rev-vdW-DF2//r2SCAN+rVV10 run on HCOOH on clean InP(110), coverage 0.68 per nm², intact (remark: the same calculation in r2SCAN+rVV10 missed its lab check) finished: adsorption energy (negative if bound) = -0.80 eV
RPBE run on single Hf adatom on the Mo(100) surface (remark: the same calculation in r2SCAN+rVV10 missed its lab check on barriers; probably depends on the cell's size) finished: hopping diffusion barrier in the easiest direction = 0.955 eV, barrier for exchange with a surface atom = 1.484 eV
HSE06 run on near-interface oxygen vacancy at SiO2/4H-SiC(1-100), 0.4 Å into the amorphous SiO2 from interface 1, at a site bonded to 2 Si (remark: one site in one model) finished: net spin moment (charge state +1) = 1 μB, shortest distance across the vacancy, Si-Si (charge state +1) = 2.92 Å, largest Hirshfeld spin of one atom, on Si (charge state +1) = 0.27 μB
PBEsol on HSE06 geometries run on HfSiO4 in I41/amd, F on O's site next to N on O's site, charge +1, spin 1/2, about Cs symmetry, nucleus: O with 1 Si at 1.63 Å and 2 Hf at 2.10 to 2.32 Å, 2.96 Å from the atom with the most spin, mean of 2 alike finished: isotropic ¹⁷O hyperfine coupling a = -3.33 MHz, axial ¹⁷O hyperfine coupling b (A∥ = a + 2b) = -2.86 MHz, quadrupole coupling eQVzz/h of ¹⁷O = -2.66 MHz, net spin on the atom (in its Voronoi cell) = 0.018 electrons